Simulation summary

Crystal & Space group & Method & Formation energy [eV per atom] & lab value \\
\hline
Li$_2$MgHg$_3$ & P4/mmm & DFT (r2SCAN) & -0.34 & - \\
KAgPaTe$_3$ & Cmcm & r2SCAN+rVV10 & -0.98 & - \\
Ti$_3$TaFe$_8$ & R3m & DFT (r2SCAN) & -0.18 & - \\
SrCuMnTe$_3$ & Cmcm & r2SCAN+rVV10 & -0.83 & - \\
Na4NdSm3Se8 & R-3m & r2SCAN+rVV10 & -1.97 & - \\
CsEuI$_3$ & P4/mbm & r2SCAN+rVV10 & -1.83 & - \\
VNi3Pd2 & Cmmm & DFT (r2SCAN) & -0.11 & - \\
La$_3$Pd$_3$Al$_8$ & C2/m & DFT (r2SCAN) & -0.68 & - \\
TmPaSe$_4$ & C2/m & r2SCAN+rVV10 & -1.76 & - \\
Am$_3$TaO$_7$ & Cmcm & DFT (r2SCAN) & -3.29 & - \\
Zr$_3$IrCu$_2$Al$_3$ & P-62m & DFT (r2SCAN) & -0.67 & - \\
MnPd5Sn3 & P63/mcm & DFT (r2SCAN) & -0.48 & - \\
Y$_3$Ir$_7$Zn$_2$ & R-3m & DFT (r2SCAN) & -0.72 & - \\
SiO2 & Pmmn & DFT (r2SCAN) & -3.00 & SiO2 (low quartz (α), P3121): formation enthalpy -910.7 kJ/mol (298 K) \\
KCuTiTeSe$_2$ & Cmcm & r2SCAN+rVV10 & -1.01 & - \\
Tb$_2$B$_2$C$_3$ & Cmmm & DFT (r2SCAN) & -0.43 & - \\
RbICl$_4$ & I4/mcm & r2SCAN+rVV10 & -1.06 & - \\
Zr$_5$Co & Cm & DFT (r2SCAN) & -0.02 & - \\
C14H19NO & Pc & r2SCAN+rVV10 & -0.12 & - \\
RhSbF6 & Fm-3m & DFT (r2SCAN) & -2.04 & - \\
Pt$_3$InB & R-3m & DFT (r2SCAN) & -0.44 & - \\
TiAlB$_4$ & Immm & DFT (r2SCAN) & -0.53 & - \\
C$_{19}$H$_{19}$FeN & P2$_1$ & r2SCAN+rVV10 & 0.01 & - \\
MnSi$_3$P$_3$ & P2$_1$ & DFT (r2SCAN) & -0.19 & - \\
NaSiBO$_4$ & P6$_3$ & DFT (r2SCAN) & -2.72 & - \\
Y3FeAg & P21/m & DFT (r2SCAN) & -0.08 & - \\
ScZr$_2$Rh$_2$ & Cmcm & DFT (r2SCAN) & -0.72 & - \\
LaCoAs$_2$ & P4/nmm & DFT (r2SCAN) & -0.91 & - \\
Cs$_2$ScU$_3$O$_{12}$ & R-3m & DFT (r2SCAN) & -3.08 & - \\
RaCeS$_3$ & Pnma & r2SCAN+rVV10 & -2.20 & - \\
Cu$_2$ZnO$_4$ & I4$_1$/a & DFT (r2SCAN) & -0.85 & - \\
NiMnTaO$_6$ & P4$_2$nm & r2SCAN+U & -2.07 & - \\